Simulation summary

SiO₂/4H-SiC(112̄0), C atom (bonded to 4 Si at 1.82 to 1.88 Å; 1.8 Å from the defect's centre; 2.3 Å into the 4H-SiC from the interface) at a Si dangling bond (backed by three C) (charge 0; spin moment 1 μB; 0.8 Å into the 4H-SiC from the interface) in a stack by PBEsol ΔSCF on HSE06 geometries (remark: atoms' shifts narrowly missed their lab check; one small model of the interface) -> initial-state contribution to the C 1s core-level shift relative to the mean line position inside defect-free 4H-SiC -0.21 eV, core-hole screening component of the carbon 1s XPS shift from the mean peak position inside the 4H-SiC without the defect 0.08 eV
amorphous Ga-Zn oxide (Ga:Zn = 1:1), Zn atom (neighbours O at 2.03, 2.03, 2.03 and 2.18 Å; H at 1.81 Å; nearest metal Ga at 3.03 Å; 1.81 Å from the defect) at interstitial H (charge 0; as H on metal; nearest metals Zn at 1.7 Å, Zn at 1.8 Å, Ga at 3.2 Å, Ga at 3.3 Å and Ga at 3.3 Å) by HSE06 on r2SCAN geometries (remark: a learned potential made the glass; the structure isn't a minimum in HSE06; the isotropic part lacks core polarization; this form is never the stable one in HSE06) -> zinc-67 isotropic hyperfine constant 2.9 MHz, principal ⁶⁷Zn hyperfine coupling constant of smallest magnitude -2.4 MHz, principal ⁶⁷Zn HFCC (middle in magnitude) -6.3 MHz, largest-magnitude ⁶⁷Zn A-tensor principal component 17.4 MHz
two-atom system of uncharged Zn and Xe in free space, lowest state found, E(AB) − E(A) − E(B) by scalar-relativistic PBE0 (remark: not checked against measurements) -> pair interaction energy at an interatomic distance of 2.2 Å 2.759 eV, pair interaction energy at an interatomic distance of 2.4 Å 1.607 eV, pair interaction energy at an interatomic distance of 2.6 Å 0.944 eV, pair interaction energy at an interatomic distance of 2.8 Å 0.550 eV, pair interaction energy at an interatomic distance of 3 Å 0.314 eV, pair interaction energy at an interatomic distance of 3.25 Å 0.148 eV
Ir(CO)(NO)⁻ formation through loss of neutral CO in DEA to gaseous Ir(CO)₂(NO) by B2GP-PLYP-D3(BJ)//ωB97X-D3(BJ) (remark: not checked against measurements) -> thermochemical threshold at 0 K 0.61 eV
β-Ga₂O₃ (space group C2/m), pair made of N on the O site and Cl on the O site, charge 0, on the O site with 3 Ga at 1.84 to 1.94 Å and the O site with 4 Ga at 1.87 to 2.07 Å, atom: N with 4 Ga at 1.87 to 1.96 Å, part of the defect by r2SCAN ΔSCF (remark: such values missed their lab check) -> N 1s core-level shift with respect to N_O in the -1 charge state 0.69 eV, initial-state component of the N 1s XPS chemical shift, referenced to nitrogen substituting for oxygen in the -1 charge state 0.73 eV, core-hole screening contribution to the N 1s binding-energy shift with respect to substitutional N_O with charge -1 -0.04 eV
OSG (SiCOH) with a Si-CH₂-Si to Si-O-Si ratio of 1:3 (Si₃₂C₁₆O₄₈H₃₂ cell), one NH3 molecule, at the migration bottleneck of one glass model, centred 0.84 Å from the nearest atom before gas insertion, tightest contact 1.97 Å from guest H to host H by transition-state theory on r2SCAN+rVV10 (remark: not checked against measurements; the glass is a bond-switching model; may hold only below about 10^4 Pa; what the saddle joins is unconfirmed; a lower path may be missing; the top is approximate, as no saddle converged; uncertain by an order of magnitude or more; a real film may be far more permeable) -> log10 of that cell's dilute-gas permeability in mol/(m s Pa) at 25 °C -29.0
a-Si₃N₄ slab terminated by NH₂ (4.3 nm⁻²) and NH (4.3 nm⁻²), reaction N-[C2H6ClSi]* + MoO2Cl2 → N-MoOCl2(O[C2H6ClSi])* at a full inhibitor layer of dichlorodimethylsilane (bound by SiMe2Cl2 + H* → SiC2H6Cl* + HCl; 2.6 per nm²), 1.16 nm² supercell by r2SCAN+rVV10 (remark: not checked against measurements; its edge-sharing tetrahedra may be unusually reactive; one patch of a glass that a learned potential made; the slab has a lower form) -> reaction energy from the separated reactants to the adsorbed products -0.65 eV
reaction Mo(N(CH3)2)* + H* → Mo* + HN(CH3)2* on Si-terminated Mo3Si(110) by optB88-vdW//rev-vdW-DF2 (remark: this method puts whole depositions too far uphill) -> reaction energy for separately adsorbed reactants and products 0.19 eV
hydroxylated monoclinic HfO₂(1̄11) with 2.3×10¹⁴ terminal and 2.3×10¹⁴ bridging OH/cm², etch step *Hf + *OH + HBr(g) → *Hf-Br + H2O(g) (HBr turning OH into H2O), 1.31 nm² surface cell by ωB97M-V//r2SCAN+rVV10 (remark: not checked against measurements; no saddle was found; the barrier from the intact adsorbed state is unknown) -> max_(i<j) (Ej − Ei) along the reaction path, including desorption 1.19 eV
zinc blende AlN with Ca on 4.17% of the cation sites and Ta on 2.08% of the cation sites, stress-free, one quasi-random Al45Ca2TaN48 cell by r2SCAN+rVV10 -> effective CN of Al 4.0, average length of bonds to Al 1.895 angstrom, effective CN of Ta 4.0, average length of bonds to Ta 1.940 angstrom, effective CN of Ca 4.0, average length of bonds to Ca 2.208 angstrom
the reaction CHC(O)CH2O* → CH2C(CH)O* + O* on Cu(111) by rev-vdW-DF2 (remark: not checked against measurements) -> reaction energy for separately adsorbed reactants and products 0.53 eV
fluorinated anatase TiO₂(101) with an F coverage of 10.3 nm⁻², top Ti atom (originally bonded to 4 O and 2 F) carrying 1 CH3 (the surface has 1 F fewer), 1.16 nm² surface cell by r2SCAN+rVV10 (remark: a state may be metastable) -> net Bader charge on the Ti atom 2.25 e, total Bader charge of the ligands -0.29 e, Δz of the Ti atom (positive outward) -0.02 angstrom, shortest titanium–surface bond length 1.93 angstrom, CN of Ti to the surface (remaining bonds, excluding ligands) 5
gaseous MoH3Cp by ωB97M-V//ωB97X-D3(BJ) -> lowest-energy spin multiplicity 3
trisilylamine adsorbed on Ru(0001), with a full layer of H in fcc hollows, molecular adsorption, coverage 0.99 nm⁻² by r2SCAN+rVV10 -> shortest nonbonded H···Ru distance between adsorbate H and surface Ru 3.36 angstrom
wurtzite GaN carrying Be on the cation sublattice at 4.17% site occupancy and O on the anion sublattice at 4.17% site occupancy, cell and ions relaxed to zero stress, one Ga₄₆Be₂N₄₆O₂ SQS cell, single ferroelectric domain by DFT-PBEsol (remark: not checked against measurements) -> piezoelectric coefficient e33 0.79 C/m2, piezoelectric coefficient e31 -0.31 C/m2, piezoelectric coefficient e15 -0.19 C/m2, e31,f -0.49 C/m2
wurtzite GaN (space group P63mc), B on Ga's site next to a vacancy of Ga, charge -3, C1 symmetry, local vibrational mode: the 2nd highest of 6 found about its light atoms, in a phonon gap by DFT-r2SCAN (remark: its lab check passed, but had no case like this; the defect has a further local mode, which wasn't calculated; further local modes may be missing) -> harmonic vibrational frequency 496 cm-1, harmonic local-mode frequency with boron-10 substituted for the defect's boron-11 atom 499 cm-1